Calculated properties

TlO$_4$Br [Pnma], (001)-oriented surface, d$_{slab}$ = 11.4 Å
functional: PBEsol
calculated direct gap E$_g$,dir: 3.006 eV